First-principles data

According to ωB97M-V//ωB97X-D3(BJ), gaseous PtMe2(PMe3) (name: dimethyl(trimethylphosphine)platinum) has a C 2p weight in the excess-electron MO of the relaxed anion of 30 %, a Pt 5d weight in the excess-electron MO of the relaxed anion of 25 %, a Pt 6s weight in the excess-electron MO of the relaxed anion of 16 %, a C 2s weight in the excess-electron MO of the relaxed anion of 7 %, a P 3p weight in the excess-electron MO of the relaxed anion of 6 % and a contribution from outside the free atoms' occupied shells to the extra electron's orbital in the optimised anion of 14 %. According to BEEF-vdW on rescaled rev-vdW-DF2 geometries, one substitutional Ir at a first-layer Si site on Mo/Si-terminated MoSi2(110) in its tetragonal form (remark: the same calculation in rev-vdW-DF2 missed its lab check on pure metals) has a substitution energy of Ir for Si relative to bulk Ir and bulk Si of -0.24 eV and a segregation energy ΔE_seg referenced to a like site 4.5 Å beneath the surface (negative values favour this site) of -3.08 eV.